{"compound": "BaZnO2", "space_group": "No. 63", "method": "r2SCAN", "maximum eigenvalue of the hole effective-mass tensor [m0]": 26.24, "splitting between the top two valence bands at the VBM [eV]": 0.40, "smallest splitting between the lowest and next conduction bands near the conduction band minimum [eV]": 1.84, "minimum splitting between the top two valence bands near the VBM [eV]": 0.33, "energy separation between the CBM and the opposite-spin conduction band edge [eV]": 0.00, "splitting between the spin-up and spin-down valence band maxima [eV]": 0.00}
{"compound": "KCuMnS2", "space_group": "No. 119", "method": "r2SCAN", "remark": "or more", "maximum eigenvalue of the hole effective-mass tensor [m0]": 50}
{"compound": "Li4Cu2SbAs", "space_group": "I-42d", "method": "r2SCAN", "maximum eigenvalue of the hole effective-mass tensor [m0]": 0.26, "splitting between the top two valence bands at the VBM [eV]": 0.00, "smallest splitting between the lowest and next conduction bands near the conduction band minimum [eV]": 0.00, "minimum splitting between the top two valence bands near the VBM [eV]": 0.00, "energy separation between the CBM and the opposite-spin conduction band edge [eV]": 0.00, "splitting between the spin-up and spin-down valence band maxima [eV]": 0.00}
{"compound": "Cd2Ga5As5I4", "space_group": "No. 44", "method": "r2SCAN+rVV10", "remark": "or more", "maximum eigenvalue of the hole effective-mass tensor [m0]": 50}
{"compound": "cubic double perovskite Sr2AlTaO6", "method": "r2SCAN+rVV10", "maximum eigenvalue of the hole effective-mass tensor [m0]": 1.78, "splitting between the top two valence bands at the VBM [eV]": 0.00, "smallest splitting between the lowest and next conduction bands near the conduction band minimum [eV]": 0.00, "minimum splitting between the top two valence bands near the VBM [eV]": 0.00, "energy separation between the CBM and the opposite-spin conduction band edge [eV]": 0.00, "splitting between the spin-up and spin-down valence band maxima [eV]": 0.00}
{"compound": "Ag2MgGeTe4", "space_group": "I-4", "method": "r2SCAN+rVV10", "maximum eigenvalue of the hole effective-mass tensor [m0]": 0.64, "splitting between the top two valence bands at the VBM [eV]": 0.12, "smallest splitting between the lowest and next conduction bands near the conduction band minimum [eV]": 1.29, "minimum splitting between the top two valence bands near the VBM [eV]": 0.06, "m*_max (electrons and holes, all directions) [m0]": 0.64}
{"compound": "GaOBr", "space_group": "No. 29", "method": "r2SCAN+rVV10", "maximum eigenvalue of the hole effective-mass tensor [m0]": 12.75, "splitting between the top two valence bands at the VBM [eV]": 0.20, "avg. intralayer electron eff. mass [m0]": 0.37}
{"compound": "cubic LiZnSb", "method": "r2SCAN", "maximum eigenvalue of the hole effective-mass tensor [m0]": 0.23, "splitting between the top two valence bands at the VBM [eV]": 0.00, "smallest splitting between the lowest and next conduction bands near the conduction band minimum [eV]": 1.88, "minimum splitting between the top two valence bands near the VBM [eV]": 0.00, "energy separation between the CBM and the opposite-spin conduction band edge [eV]": 0.00, "splitting between the spin-up and spin-down valence band maxima [eV]": 0.00}
{"compound": "AlTaO4", "space_group": "No. 13", "method": "r2SCAN", "maximum eigenvalue of the hole effective-mass tensor [m0]": 3.60, "splitting between the top two valence bands at the VBM [eV]": 0.04, "smallest splitting between the lowest and next conduction bands near the conduction band minimum [eV]": 0.00, "minimum splitting between the top two valence bands near the VBM [eV]": 0.00, "averaged effective mass of the heavier carrier type (electron or hole) [m0]": 2.03, "⟨m*⟩(heavier carrier)/⟨m*⟩(lighter carrier)": 1.51}
{"compound": "CrSeCl", "space_group": "No. 59", "method": "r2SCAN+rVV10", "remark": "or more", "maximum eigenvalue of the hole effective-mass tensor [m0]": 50}
{"compound": "NaSr2SbO", "space_group": "No. 51", "method": "r2SCAN", "maximum eigenvalue of the hole effective-mass tensor [m0]": 1.11, "splitting between the top two valence bands at the VBM [eV]": 0.67, "smallest splitting between the lowest and next conduction bands near the conduction band minimum [eV]": 0.38, "minimum splitting between the top two valence bands near the VBM [eV]": 0.00, "energy separation between the CBM and the opposite-spin conduction band edge [eV]": 0.00, "splitting between the spin-up and spin-down valence band maxima [eV]": 0.00}
{"compound": "β-SrCN2", "space_group": "R-3m", "method": "r2SCAN+rVV10", "maximum eigenvalue of the hole effective-mass tensor [m0]": 1.86, "splitting between the top two valence bands at the VBM [eV]": 0.00, "smallest splitting between the lowest and next conduction bands near the conduction band minimum [eV]": 3.18, "minimum splitting between the top two valence bands near the VBM [eV]": 0.00, "electron DOS effective mass m*_DOS (limited) [m0]": 0.58}
{"compound": "WMo2Te6", "space_group": "No. 187", "method": "a calculation of effective masses (r2SCAN on HSE06+D3's structure, without spin-orbit coupling)", "remark": "or more", "maximum eigenvalue of the hole effective-mass tensor [m0]": 50}
{"compound": "KCaICl2", "space_group": "No. 63", "method": "r2SCAN+rVV10", "remark": "or more", "maximum eigenvalue of the hole effective-mass tensor [m0]": 50}
{"compound": "YScS3", "space_group": "No. 63", "method": "r2SCAN+rVV10", "maximum eigenvalue of the hole effective-mass tensor [m0]": 1.16, "splitting between the top two valence bands at the VBM [eV]": 0.36, "smallest splitting between the lowest and next conduction bands near the conduction band minimum [eV]": 0.70, "minimum splitting between the top two valence bands near the VBM [eV]": 0.29}
{"compound": "SrAg2GeS4", "space_group": "No. 23", "method": "r2SCAN+rVV10", "maximum eigenvalue of the hole effective-mass tensor [m0]": 0.89, "splitting between the top two valence bands at the VBM [eV]": 1.96, "smallest splitting between the lowest and next conduction bands near the conduction band minimum [eV]": 1.41, "minimum splitting between the top two valence bands near the VBM [eV]": 1.81, "m*_max (electrons and holes, all directions) [m0]": 0.89}
{"compound": "LiScPtSn", "space_group": "F-43m", "method": "r2SCAN+rVV10", "maximum eigenvalue of the hole effective-mass tensor [m0]": 0.35, "splitting between the top two valence bands at the VBM [eV]": 0.94, "smallest splitting between the lowest and next conduction bands near the conduction band minimum [eV]": 0.87, "minimum splitting between the top two valence bands near the VBM [eV]": 0.25, "N_v*K* (electrons)": 4.9}
{"compound": "alpha-BiBr", "method": "r2SCAN+rVV10", "maximum eigenvalue of the hole effective-mass tensor [m0]": 2.57, "splitting between the top two valence bands at the VBM [eV]": 0.10, "smallest splitting between the lowest and next conduction bands near the conduction band minimum [eV]": 0.01, "minimum splitting between the top two valence bands near the VBM [eV]": 0.03}
{"compound": "Rb2Ni3Se4", "space_group": "No. 69", "method": "r2SCAN+rVV10", "maximum eigenvalue of the hole effective-mass tensor [m0]": 35.68, "splitting between the top two valence bands at the VBM [eV]": 0.44, "smallest splitting between the lowest and next conduction bands near the conduction band minimum [eV]": 0.45, "minimum splitting between the top two valence bands near the VBM [eV]": 0.27, "averaged effective mass of the heavier carrier type (electron or hole) [m0]": 1.48}
{"compound": "CaGeO3 wollastonite", "method": "r2SCAN", "remark": "or more", "maximum eigenvalue of the hole effective-mass tensor [m0]": 50}
{"compound": "LiZnN", "space_group": "F-43m", "method": "r2SCAN", "maximum eigenvalue of the hole effective-mass tensor [m0]": 0.872, "splitting between the top two valence bands at the VBM [eV]": 0.00}
{"compound": "OsSbS", "space_group": "P21/c", "method": "r2SCAN", "maximum eigenvalue of the hole effective-mass tensor [m0]": 1.67, "hole DOS mass [m0]": 2.05, "splitting between the top two valence bands at the VBM [eV]": 0.36, "minimum splitting between the top two valence bands near the VBM [eV]": 0.00, "m*_max (electrons and holes, all directions) [m0]": 2.60}
{"compound": "Zn2BeTe3", "space_group": "Imm2", "method": "r2SCAN", "maximum eigenvalue of the hole effective-mass tensor [m0]": 1.821, "splitting between the top two valence bands at the VBM [eV]": 0.08, "N_v*K* (electrons)": 10.4}
{"compound": "PtGeSe", "space_group": "P213", "method": "r2SCAN+rVV10", "maximum eigenvalue of the hole effective-mass tensor [m0]": 0.30, "splitting between the top two valence bands at the VBM [eV]": 0.64, "smallest splitting between the lowest and next conduction bands near the conduction band minimum [eV]": 0.00, "minimum splitting between the top two valence bands near the VBM [eV]": 0.30, "energy separation between the CBM and the opposite-spin conduction band edge [eV]": 0.00, "splitting between the spin-up and spin-down valence band maxima [eV]": 0.00}
{"compound": "SrTa2N4", "space_group": "No. 63", "method": "r2SCAN", "maximum eigenvalue of the hole effective-mass tensor [m0]": 2.36, "hole DOS mass [m0]": 1.53, "splitting between the top two valence bands at the VBM [eV]": 0.49, "minimum splitting between the top two valence bands near the VBM [eV]": 0.00, "electron DOS effective mass m*_DOS (limited) [m0]": 0.56}
{"compound": "Cd2SnO4", "space_group": "No. 55", "method": "r2SCAN", "maximum eigenvalue of the hole effective-mass tensor [m0]": 41.51, "splitting between the top two valence bands at the VBM [eV]": 0.02, "smallest splitting between the lowest and next conduction bands near the conduction band minimum [eV]": 2.94, "minimum splitting between the top two valence bands near the VBM [eV]": 0.00, "averaged effective mass of the heavier carrier type (electron or hole) [m0]": 2.91}
{"compound": "Tl4V2O7", "space_group": "No. 164", "method": "r2SCAN", "maximum eigenvalue of the hole effective-mass tensor [m0]": 1.33, "splitting between the top two valence bands at the VBM [eV]": 0.85, "smallest splitting between the lowest and next conduction bands near the conduction band minimum [eV]": 0.00, "minimum splitting between the top two valence bands near the VBM [eV]": 0.76}
{"compound": "TlCaI3", "space_group": "Cmcm", "method": "r2SCAN", "maximum eigenvalue of the hole effective-mass tensor [m0]": 2.64, "splitting between the top two valence bands at the VBM [eV]": 0.14, "smallest splitting between the lowest and next conduction bands near the conduction band minimum [eV]": 0.29, "minimum splitting between the top two valence bands near the VBM [eV]": 0.00}
{"compound": "Cs3AuCN2", "space_group": "No. 47", "method": "r2SCAN+rVV10", "remark": "or more", "maximum eigenvalue of the hole effective-mass tensor [m0]": 50}
{"compound": "TlAuO2", "space_group": "Cmcm", "method": "r2SCAN", "maximum eigenvalue of the hole effective-mass tensor [m0]": 3.09, "splitting between the top two valence bands at the VBM [eV]": 0.63, "smallest splitting between the lowest and next conduction bands near the conduction band minimum [eV]": 1.42, "minimum splitting between the top two valence bands near the VBM [eV]": 0.41, "energy separation between the CBM and the opposite-spin conduction band edge [eV]": 0.00, "splitting between the spin-up and spin-down valence band maxima [eV]": 0.00}
{"compound": "K5Au2AsO4", "space_group": "No. 111", "method": "r2SCAN+rVV10", "remark": "or more", "maximum eigenvalue of the hole effective-mass tensor [m0]": 50}
{"compound": "Zn4P2Se", "space_group": "No. 119", "method": "r2SCAN", "maximum eigenvalue of the hole effective-mass tensor [m0]": 0.60, "splitting between the top two valence bands at the VBM [eV]": 0.00, "smallest splitting between the lowest and next conduction bands near the conduction band minimum [eV]": 1.13, "minimum splitting between the top two valence bands near the VBM [eV]": 0.00, "averaged effective mass of the heavier carrier type (electron or hole) [m0]": 0.36}